First-principles data

compound & system & functional & remark & principal component of A(¹⁷⁷Hf) with the smallest absolute value [MHz] & intermediate-magnitude principal value of the ¹⁷⁷Hf hyperfine tensor [MHz] & ¹⁷⁷Hf A-tensor eigenvalue of largest magnitude [MHz] \\
\hline
monoclinic hafnia & W_Hf-Hᵢ pair, charge 0, spin 1/2, about C1 symmetry, nucleus: Hf with 7 O at 2.04 to 2.25 Å, 3.31 Å from the atom with the most spin & HSE & hardly checked against measurements for such a metal; the isotropic part lacks core polarization & 6.50 & 6.90 & 7.75 \\